LaMnB$_{4}$ (Pbam, #55) / r²SCAN / formation energy: -0.45 eV per atom
Rb$_{3}$LaNp$_{2}$O$_{9}$ (P-3m1, #164) / r²SCAN / formation energy: -2.93 eV per atom
Ti$_{5}$MoRh$_{4}$ (P4/mmm, #123) / r²SCAN / formation energy: -0.70 eV per atom
W$_{2}$OsB$_{2}$ (Pnnm, #58) / r²SCAN / formation energy: -0.27 eV per atom
C$_{8}$H$_{6}$O$_{4}$S$_{2}$W (P-1, #2) / r²SCAN+rVV10 / formation energy: -0.35 eV per atom
Zr$_{5}$Sb$_{3}$As (P6$_{3}$/mcm, #193) / r²SCAN / formation energy: -0.94 eV per atom
ScMg$_{5}$Rh$_{6}$ (Cmmm, #65) / r²SCAN / formation energy: -0.60 eV per atom
Na$_{2}$CaUSe$_{4}$ (P2/m, #10) / r²SCAN+rVV10 / formation energy: -1.72 eV per atom
Sc$_{4}$CoNi$_{2}$Cu (R-3m, #166) / r²SCAN / formation energy: -0.37 eV per atom
Li$_{2}$CdPuCl$_{8}$ (P2/m, #10) / r²SCAN+rVV10 / formation energy: -1.92 eV per atom
Sr$_{2}$O(CN$_{2}$) (R-3m, #166) / r²SCAN / formation energy: -1.62 eV per atom
strontium iron niobate (Fm-3m, #225) / r²SCAN+U / formation energy: -2.94 eV per atom
LaCo$_{4}$P$_{12}$ (Im-3, #204) / r²SCAN / formation energy: -0.56 eV per atom
Ag3AuSe3 (P-1) / r²SCAN / formation energy: -0.04 eV per atom
VPd$_{6}$Hg (P4/mmm, #123) / r²SCAN / formation energy: -0.25 eV per atom
Ru$_{2}$ZnSi (Cmcm, #63) / r²SCAN / formation energy: -0.38 eV per atom
YZrSi$_{2}$ (Pmc2$_{1}$, #26) / r²SCAN / formation energy: -0.87 eV per atom
C₁₆H₂₁ClNRu (#2) / r²SCAN+rVV10 / formation energy: -0.11 eV per atom
CsSr$_{2}$Cr$_{2}$F$_{11}$ (I4/mmm, #139) / r²SCAN+U / formation energy: -3.53 eV per atom
Ca2PtZn2 (C2/c) / r²SCAN / formation energy: -0.60 eV per atom
Ni$_{3}$Cu$_{4}$Au$_{2}$ (C2/m, #12) / r²SCAN / formation energy: 0.04 eV per atom
Sr$_{2}$HgBiP (P2$_{1}$/m, #11) / r²SCAN+rVV10 / formation energy: -0.91 eV per atom
NiPd$_{4}$Al (Cmmm, #65) / r²SCAN / formation energy: -0.44 eV per atom
K$_{3}$VO$_{3}$S (P2$_{1}$/m, #11) / r²SCAN / formation energy: -2.17 eV per atom